We ran r2SCAN+U on MoZrBa2O6 [I4/mmm, No. 139] and found that its stiffness matrix element C11 is 311 GPa, its stiffness matrix element C12 is 120 GPa, its stiffness matrix element C13 is 86.0 GPa, its stiffness matrix element C33 is 313 GPa, its stiffness matrix element C44 is 61.9 GPa and its stiffness matrix element C66 is 126 GPa. When SrFeCoGe2 [I-4m2] is calculated with r²SCAN, the electric field gradient (EFG) Vzz at strontium nuclei is -3.10 ×10²¹ V/m², the quadrupole asymmetry parameter for strontium is 0.52, the absolute value of eQV_zz/h at the strontium nucleus is 22.8 MHz, the highest Sr NQR frequency is 3.72 MHz, the electric field gradient (EFG) Vzz at iron nuclei is -1.87 ×10²¹ V/m² and the quadrupole asymmetry parameter for iron is 0.43. We ran r²SCAN on AlZnY [P-6m2, No. 187] and found that its incompressibility is 76 GPa. We ran r²SCAN on In2MoTi5 [I4/mmm, No. 139] and found that its logarithmic volume derivative of the magnetic moment is 1.15 and its B is 123 GPa.